Crystal	Symmetry	Functional	Result
Rb2BaMo2O8	R-3m	DFT-r2SCAN	average Rb Bader charge 0.89 e; average Ba Bader charge 1.69 e; average Mo Bader charge 2.66 e; average O Bader charge -1.10 e
RbYVCl₆	P-31c	r2SCAN+U+rVV10	average Rb Bader charge 0.89 e; average Y Bader charge 2.19 e; average V Bader charge 1.45 e; average Cl Bader charge -0.75 e
C₇H₉AuCl₂N	C2/m	r2SCAN+rVV10	average N Bader charge -1.25 e; average H Bader charge 0.06 e; average Au Bader charge 0.60 e; average C Bader charge 0.13 e; average Cl Bader charge -0.42 e
ScPtAu₂	I-4m2	DFT-r2SCAN	average Sc Bader charge 1.71 e; average Pt Bader charge -0.69 e; average Au Bader charge -0.51 e
Ta₂Ni₃Ge	P6₃/mmc	DFT-r2SCAN	average Ta Bader charge 0.98 e; average Ni Bader charge -0.51 e; average Ge Bader charge -0.43 e
Zr2V3Fe	P63/mmc	DFT-r2SCAN	average Zr Bader charge 1.07 e; average V Bader charge -0.20 e; average Fe Bader charge -1.55 e
MnNiP	P-62m	DFT-r2SCAN	average Mn Bader charge 0.91 e; average Ni Bader charge -0.01 e; average P Bader charge -0.90 e
Li₂GaVO₄	P-1	r2SCAN+U	average Li Bader charge 0.90 e; average Ga Bader charge 1.95 e; average V Bader charge 1.91 e; average O Bader charge -1.42 e
CaLa₂SnO	P4/mmm	r2SCAN+rVV10	average Ca Bader charge 1.27 e; average La Bader charge 1.19 e; average Sn Bader charge -2.14 e; average O Bader charge -1.50 e
Rb₂MoCl₆	R-3m	r2SCAN+U+rVV10	average Rb Bader charge 0.88 e; average Mo Bader charge 2.00 e; average Cl Bader charge -0.63 e
Ta₆Nb₃Au	P2₁/m	DFT-r2SCAN	average Ta Bader charge 0.19 e; average Nb Bader charge 0.16 e; average Au Bader charge -1.60 e
Tl3Mg2F7	I4/mmm	DFT-r2SCAN	average Tl Bader charge 0.86 e; average Mg Bader charge 1.80 e; average F Bader charge -0.88 e
Rb3Nb2Br9	P63/mmc	r2SCAN+rVV10	average Rb Bader charge 0.87 e; average Nb Bader charge 1.60 e; average Br Bader charge -0.65 e
InSe	C2/m	r2SCAN+rVV10	average In Bader charge 0.83 e; average Se Bader charge -0.83 e
CaScTaIr₂	I-4m2	DFT-r2SCAN	average Ca Bader charge 1.42 e; average Sc Bader charge 1.51 e; average Ta Bader charge 1.07 e; average Ir Bader charge -2.00 e
Co3Ge2	P-6m2	DFT-r2SCAN	average Co Bader charge -0.05 e; average Ge Bader charge 0.07 e